transition-state theory on rev-vdW-DF2//r²SCAN+rVV10 run on amorphous HfO2 with 6.7 OH per nm², reaction O-H* + MoO2Cl2 → O-MoO2Cl* + HCl at a full inhibitor layer of aniline (bound by aniline + OH* → C6H6N* + H2O; 4.2 per nm²), 1.19 nm² cell, gas at 10 Pa (remark: not checked against measurements; an unconfirmed saddle; one patch of a glass that a learned potential made; with estimated vibrations) finished: log10 of the net rate per site in s⁻¹, ignoring competing reactions (250 °C) = -4.9, log10 of the net rate per site in s⁻¹, ignoring competing reactions (400 °C) = -4.2, log10 of the net rate per site in s⁻¹, ignoring competing reactions (550 °C) = -3.8
transition-state theory on rev-vdW-DF2//r²SCAN+rVV10 run on a-SiO₂ slab with 4.1 surface OH per nm², reaction O-H* + HfCpCl3 → O-Hf(C5H5)Cl2* + HCl (HfCpCl3 = trichloro(cyclopentadienyl)hafnium) at a full inhibitor layer of acetic acid (bound by AcOH + OH* → C2H3O2* + H2O; 3.4 per nm²), less one molecule per cell,, 10 Pa gas pressure, 1.45 nm² cell (remark: not checked against measurements; one patch of a glass that a learned potential made; the slab has a lower form; with estimated vibrations) finished: log10 of the net rate per site in s⁻¹, ignoring competing reactions (150 °C) = 0.4, log10 of the net rate per site in s⁻¹, ignoring competing reactions (250 °C) = 0.1, log10 of the net rate per site in s⁻¹, ignoring competing reactions (350 °C) = 0.0
transition-state theory on optB88-vdW//r²SCAN+rVV10 run on amorphous Al2O3 with 7.2 OH per nm², reaction AlMe2(OiPr) → AlC5H13O(H)* (in which the surface's O-H bond parts, with what it took from the surface in brackets; AlMe2(OiPr) = isopropoxodimethylaluminium), 1.11 nm² cell, gas at 10 Pa (remark: r2SCAN+rVV10 missed its lab check on sticking probabilities; includes a surface proton's move; no saddle was found; one patch of a glass that a learned potential made; the product can fall back, so it assumes a further step that takes 1 s; the slab has a lower form) finished: log10 of the net rate per site in s⁻¹, ignoring competing reactions (150 °C) = 0.2, log10 of the net rate per site in s⁻¹, ignoring competing reactions (250 °C) = 0.3, log10 of the net rate per site in s⁻¹, ignoring competing reactions (350 °C) = 0.3, log10 of the net rate per site in s⁻¹, ignoring competing reactions (450 °C) = 0.1
transition-state theory on rev-vdW-DF2//r²SCAN+rVV10 run on bare Ru(0001), reaction Hf(NMe2)4 → C8H23HfN4* + H* (by C-H scission; Hf(NMe2)4 = tetrakis(dimethylamido)hafnium) at a full inhibitor layer of 2,2,6,6-tetramethyl-3,5-heptanedione (enol) (bound by Hthd → C11H19O2* + ½ H2; 1.9 per nm²), 1.57 nm² cell, gas at 10 Pa (remark: not checked against measurements; a product has no bond to the surface, and might desorb; assumes that the H is carried off; with estimated vibrations) finished: log10 of the net rate per site in s⁻¹, ignoring competing reactions (150 °C) = -17.1, log10 of the net rate per site in s⁻¹, ignoring competing reactions (250 °C) = -15.1, log10 of the net rate per site in s⁻¹, ignoring competing reactions (350 °C) = -13.7
transition-state theory on optB88-vdW//r²SCAN+rVV10 run on a-WO₃ surface (4.1 OH nm⁻²) representing the native oxide of tungsten, reaction O-H* + RuO4 → O-RuO3(OH)*, 10 Pa gas pressure, 1.46 nm² cell (remark: r2SCAN+rVV10 missed its lab check on sticking probabilities; a lower path may exist; one patch of a glass that a learned potential made; the product can fall back, so it assumes a further step that takes 1 s; the product isn't quite the equation's; with estimated vibrations) finished: log10 of the net rate per site in s⁻¹, ignoring competing reactions (150 °C) = -15.7, log10 of the net rate per site in s⁻¹, ignoring competing reactions (250 °C) = -14.9, log10 of the net rate per site in s⁻¹, ignoring competing reactions (350 °C) = -14.4, log10 of the net rate per site in s⁻¹, ignoring competing reactions (450 °C) = -14.0
transition-state theory on r²SCAN+rVV10 run on bare C54-TiSi2(001), reaction HfCl4 → HfCl3* + Cl* at a full inhibitor layer of (dimethylamino)trimethylsilane (bound by SiMe3(NMe2) → SiC3H9* + C2H6N*; 1.3 per nm²), 1.57 nm² cell, gas at 10 Pa (remark: not checked against measurements; from a constrained structure, not a true saddle; the inhibitors move aside, over an unknown barrier; the slab has a lower form; the top may be a constrained point on the way into the layer; with estimated vibrations) finished: log10 of the net rate per site in s⁻¹, ignoring competing reactions (150 °C) = 3.4, log10 of the net rate per site in s⁻¹, ignoring competing reactions (250 °C) = 2.7, log10 of the net rate per site in s⁻¹, ignoring competing reactions (350 °C) = 2.2
transition-state theory on optB88-vdW//r²SCAN+rVV10 run on clean (110) facet of W, reaction Hf(MeCp)2Me(OMe) → C14H19HfO* + H* (by C-H scission; Hf(MeCp)2Me(OMe) = methoxo(methyl)bis(methylcyclopentadienyl)hafnium) at a full inhibitor layer of bis(dimethylamino)dimethylsilane (bound by SiMe2(NMe2)2 → SiC4H12N* + C2H6N*; 1.3 per nm²), 10 Pa gas pressure, 1.48 nm² cell (remark: not checked against measurements; assumes that the H is carried off; the inhibitors move aside, over an unknown barrier; with estimated vibrations) finished: log10 of the net rate per site in s⁻¹, ignoring competing reactions (150 °C) = -7.4, log10 of the net rate per site in s⁻¹, ignoring competing reactions (250 °C) = -6.8, log10 of the net rate per site in s⁻¹, ignoring competing reactions (350 °C) = -6.4
transition-state theory on ωB97M-V//r²SCAN+rVV10 run on amorphous Si3N4 with 4.3 NH2 and 4.3 NH per nm², reaction N-H* + Ru(EtCp)2 → N-Ru(EtCp)* + EtCpH (Ru(EtCp)2 = bis(ethylcyclopentadienyl)ruthenium) at a full inhibitor layer of methanesulfonic acid (bound by MeSO3H + NH2* → CH3SO3* + NH3; 3.4 per nm²), less one molecule per cell,, 1.16 nm² cell, gas at 10 Pa (remark: not checked against measurements; a spectator ligand has slipped on or left its metal; an unconfirmed saddle; its edge-sharing tetrahedra may be unusually reactive; one patch of a glass that a learned potential made; the separated products may be too high; the slab has a lower form; with estimated vibrations) finished: log10 of the net rate per site in s⁻¹, ignoring competing reactions (150 °C) = -34.2, log10 of the net rate per site in s⁻¹, ignoring competing reactions (250 °C) = -28.0, log10 of the net rate per site in s⁻¹, ignoring competing reactions (350 °C) = -23.7
transition-state theory on rev-vdW-DF2//r²SCAN+rVV10 run on clean (111) facet of Cu, reaction RuO4 → RuO3* + O* at a full inhibitor layer of 1-hexyne (bound by BuCCH → C6H9* + ½ H2; 6.1 per nm²), 10 Pa gas pressure, 1.48 nm² cell (remark: not checked against measurements; each molecule is taken to wait as the bound ion; from a constrained structure, not a true saddle; the adsorbed precursor is ionized, so this holds only at about one per cell; the inhibitors move aside, over an unknown barrier; the rate leaves out the wait in a deeper state, so may be far too fast; the top may be a constrained point on the way into the layer; with estimated vibrations) finished: log10 of the net rate per site in s⁻¹, ignoring competing reactions (150 °C) = -7.1, log10 of the net rate per site in s⁻¹, ignoring competing reactions (250 °C) = -5.6, log10 of the net rate per site in s⁻¹, ignoring competing reactions (350 °C) = -4.6
transition-state theory on r²SCAN+rVV10 run on amorphous TiO2 with 4.1 OH per nm², reaction [C5H6N]* + Ru(tmm)(CO)3 → [C5H6N]Ru(tmm)(CO)2* + CO (Ru(tmm)(CO)3 = tricarbonyl(trimethylenemethane)ruthenium) at a full inhibitor layer of pyridine (bound by pyridine + H* → C5H6N*; 1.4 per nm²), less one molecule per cell,, 1.46 nm² cell, gas at 10 Pa (remark: not checked against measurements; a product has no bond to the surface, and might desorb; an unconfirmed saddle; one patch of a glass that a learned potential made; with estimated vibrations) finished: log10 of the net rate per site in s⁻¹, ignoring competing reactions (150 °C) = -18.5, log10 of the net rate per site in s⁻¹, ignoring competing reactions (250 °C) = -15.2, log10 of the net rate per site in s⁻¹, ignoring competing reactions (350 °C) = -12.9
transition-state theory on HSE06-D3(BJ)//r²SCAN+rVV10 run on model native oxide of Mo: a-MoO₃, 4.1 OH nm⁻², reaction Mo(NMe2)4 → Mo(NMe2)3* + NMe2* (with one of the surface's O pulled off it and onto the Mo; Mo(NMe2)4 = tetrakis(dimethylamido)molybdenum), 10 Pa gas pressure, 1.46 nm² cell (remark: r2SCAN+rVV10 missed its lab check on sticking probabilities; from a constrained structure, not a true saddle; its electronic state is in doubt; one patch of a glass that a learned potential made; other bonds change too; with estimated vibrations) finished: log10 of the net rate per site in s⁻¹, ignoring competing reactions (150 °C) = -12.7, log10 of the net rate per site in s⁻¹, ignoring competing reactions (250 °C) = -7.9, log10 of the net rate per site in s⁻¹, ignoring competing reactions (350 °C) = -4.7, log10 of the net rate per site in s⁻¹, ignoring competing reactions (450 °C) = -2.3
transition-state theory on optB88-vdW//r²SCAN+rVV10 run on Cu₂O(100) model of the Cu native oxide, with 5.6 bridging OH sites per nm², reaction RuCp2 → Ru(C5H5)* + C5H5* (RuCp2 = bis(cyclopentadienyl)ruthenium), 10 Pa gas pressure, 1.43 nm² cell (remark: r2SCAN+rVV10 missed its lab check on sticking probabilities; the product can fall back, so it assumes a further step that takes 1 s; with estimated vibrations) finished: log10 of the net rate per site in s⁻¹, ignoring competing reactions (150 °C) = -32.3, log10 of the net rate per site in s⁻¹, ignoring competing reactions (250 °C) = -28.6, log10 of the net rate per site in s⁻¹, ignoring competing reactions (350 °C) = -26.1, log10 of the net rate per site in s⁻¹, ignoring competing reactions (450 °C) = -24.2
transition-state theory on rev-vdW-DF2//r²SCAN+rVV10 run on bare Mo(110), reaction Mo(CO)6 → Mo(CO)6* (between the inhibitors) at a full inhibitor layer of (dimethylamino)trimethylsilane (bound by SiMe3(NMe2) → SiC5H14N* + ½ H2; 2.0 per nm²), 1.54 nm² cell, gas at 10 Pa (remark: not checked against measurements; from a constrained structure, not a true saddle; its electronic state is in doubt; other bonds change too; the inhibitors move aside, over an unknown barrier; the top may be a constrained point on the way into the layer; with estimated vibrations) finished: log10 of the net rate per site in s⁻¹, ignoring competing reactions (150 °C) = -8.5, log10 of the net rate per site in s⁻¹, ignoring competing reactions (250 °C) = -7.3, log10 of the net rate per site in s⁻¹, ignoring competing reactions (350 °C) = -6.3
transition-state theory on rev-vdW-DF2//r²SCAN+rVV10 run on clean (100)-oriented TiN surface, reaction MoO2Cl2 → MoO2Cl* + Cl* at a full inhibitor layer of benzotriazole (bound by benzotriazole → C6H4N3* + ½ H2; 5.0 per nm²), 10 Pa gas pressure, 1.78 nm² cell (remark: not checked against measurements; its electronic state is in doubt; the product can fall back, so it assumes a further step that takes 1 s; with estimated vibrations) finished: log10 of the net rate per site in s⁻¹, ignoring competing reactions (250 °C) = -27.8, log10 of the net rate per site in s⁻¹, ignoring competing reactions (400 °C) = -22.2, log10 of the net rate per site in s⁻¹, ignoring competing reactions (550 °C) = -20.2
transition-state theory on optB88-vdW//r²SCAN+rVV10 run on SiC (4H polytype, (0001) surface, one H bound to each top Si), reaction Si-H* + HfCl4 → Si-HfCl3* + HCl, 10 Pa gas pressure, 0.98 nm² cell (remark: r2SCAN+rVV10 missed its lab check on sticking probabilities; on the hexagonally stacked one of this polytype's two terraces; with estimated vibrations) finished: log10 of the net rate per site in s⁻¹, ignoring competing reactions (150 °C) = -29.2, log10 of the net rate per site in s⁻¹, ignoring competing reactions (250 °C) = -23.7, log10 of the net rate per site in s⁻¹, ignoring competing reactions (350 °C) = -19.9, log10 of the net rate per site in s⁻¹, ignoring competing reactions (450 °C) = -17.2
transition-state theory on r²SCAN+rVV10 run on a-Ta₂O₅ slab with 4.7 surface OH per nm², reaction O-H* + MoCl5 → O-MoCl4* + HCl at a full inhibitor layer of acetic acid (bound by AcOH + OH* → C2H3O2* + H2O; 3.9 per nm²), less one molecule per cell,, 10 Pa gas pressure, 1.27 nm² cell (remark: not checked against measurements; one patch of a glass that a learned potential made; the slab has a lower form; with estimated vibrations) finished: log10 of the net rate per site in s⁻¹, ignoring competing reactions (250 °C) = 2.1, log10 of the net rate per site in s⁻¹, ignoring competing reactions (400 °C) = 3.8, log10 of the net rate per site in s⁻¹, ignoring competing reactions (550 °C) = 3.4